DFT results

compound & symmetry & system & theory & remark & E_vac − E_CBM [eV] \\
\hline
CoI₂O₆(001) slab & P2₁, #4 & d_slab = 9.3 Å & r2SCAN+rVV10 & - & 3.49 \\
ordered In₀.₅Al₀.₅Se(11-20) slab & R3m, #160 & d_slab = 5.6 Å & r2SCAN & - & 3.90 \\
ZnSeF(100) slab & C2, #5 & d_slab = 17.0 Å & HSEsol & - & 4.10 \\
CaK₂Br₄ & - & film, in (100) orientation,, roughly 12 angstroms thick, using the ordered phase's crystallographic axes, outermost bromine atoms replaced by chlorine & HSE06 & - & 1.35 \\
Cu₂MgSiS₂Se₂(110) slab & Fmm2, #42 & d_slab = 11.0 Å & BEEF-vdW & - & 4.59 \\
ordered MoSSe₀.₅Te₀.₅ & - & Se-site P (PSe) in a sheet, 1-in-6 replacement & LDA & doubtful & 5.00 \\
BeGeSb2 & I-42d & (110) surface, 10.3 Å film & MS-B86bl & - & 4.52 \\
LuSbI₆ & C2, #5 & 2D sheet, layer count 2 & HSE06+D3 & - & 3.35 \\
BaRh2F12 & P-1 & sheet, 2 layers & HISS & - & 8.49 \\
CuS₂C₂O₆F₆ & P-1, #2 & 2D sheet, 1L nanosheet & rVV10 & - & 6.54 \\
CuPt-ordered GaP₀.₅As₀.₅(11-20) slab & - & d_slab = 3.9 Å & HSEsol & - & 3.48 \\
Mo3Re2S10 & Cm & sheet, 2 layers & r2SCAN+D3(BJ) & - & 4.42 \\
CdMg₂S₃(010) slab & Fdd2, #43 & d_slab = 6.0 Å & HSE06 & - & 3.09 \\
Pb2CGe & R3m & (11-20) surface, 4.0 Å film & r2SCAN & - & 3.98 \\
AgBS₂(001) slab & C2/c, #15 & d_slab = 4.6 Å & PBEsol & - & 3.88 \\
ZrICl & C2/m, #12 & 2D sheet, layer count 2 & r2SCAN+D3(BJ) & - & 3.52 \\
AgF₂H(11-20) slab & R-3m, #166 & d_slab = 9.2 Å & HSE06@PBE & - & 3.63 \\
Hg2Zn2STe3 & Cm & (010) surface, 8.7 Å film & HSE06 & - & 3.90 \\
IrKF₆ & - & film, in (11-20) orientation,, roughly 8 angstroms thick, using the ordered phase's crystallographic axes, outermost fluorine atoms replaced by bromine & r2SCAN & doubtful: the cells may be in different spin or electronic states, so their differences needn't come from the stated change & 5.79 \\
SnPbSTe(010) slab & Cm, #8 & d_slab = 4.3 Å & HISS & - & 3.31 \\
ZnMg₂N₂(110) slab & I4/mmm, #139 & d_slab = 6.6 Å & rev-vdW-DF2 & - & 3.67 \\
CaSb₂F₁₂ & - & 2D sheet & HISS & - & 4.74 \\
LiCNS & Pnma & (010) surface, 7.3 Å film & PBEsol & doubtful: the cells may differ in a second way, such as a distortion that only some of them made, so their differences needn't come from the stated change & 2.21 \\
ordered K₀.₅Na₀.₅CdSb(11-20) slab & P-3m1, #164 & d_slab = 9.6 Å & LDA & - & 3.47 \\
PdBa₂PH(100) slab & P2₁/m, #11 & d_slab = 13.0 Å & HSE06 & - & 1.15 \\
Hg2SiS4 & I-42m & (101) surface, 15.1 Å film & HSE06 & - & 4.39 \\
AlGeP(11-20) slab & P3m1, #156 & d_slab = 3.9 Å & HSE06 & - & 3.98 \\
SnIn₂TeO₈(010) slab & Cmmm, #65 & d_slab = 7.0 Å & r2SCAN & - & 5.97 \\
La2NSeF & C2/m & (110) surface, 7.6 Å film & LDA & doubtful: the cells may differ in a second way, such as a distortion that only some of them made, so their differences needn't come from the stated change & 1.96 \\
Pb5Sn2S7 & P-1 & (010) surface, 13.0 Å film & HSE12s & - & 3.30 \\
VGeO₄(110) slab & I4₁md, #109 & d_slab = 4.4 Å & mBEEF & - & 5.48 \\
IrAsTe & Pca21 & (010) surface, 6.2 Å film & rev-vdW-DF2 & - & 4.52 \\